Crystal & Symmetry & Case & Theory & Remark & Result \\
\hline
MoP & P-6m2 & Ge migration by the interstitial mechanism & optB86b-vdW on r2SCAN geometries & not checked against measurements & migration barrier (within the (001) plane) 1.49 eV; migration barrier (in all three dimensions) 1.50 eV; solution energy at the highest saddle (against bulk Ge) 7.20 eV; energy of the true interstitial above the lowest form, where it takes a host atom's site 0.99 eV; migration barrier as a true interstitial, never resting on a host atom's site 0.50 eV \\
zinc-blende GaAs & F-43m & Ta on Ga's site, charge +1, spin 1/2, about D2d symmetry, nucleus: As with 4 Ga at 2.45 to 2.46 Å, 4.7 Å from the atom with the most spin, mean of 8 alike & PBEsol on HSE06 geometries & - & quadrupole coupling eQVzz/h of ⁷⁵As 5.87 MHz; net spin on the atom (in its Voronoi cell) 0.002 electrons \\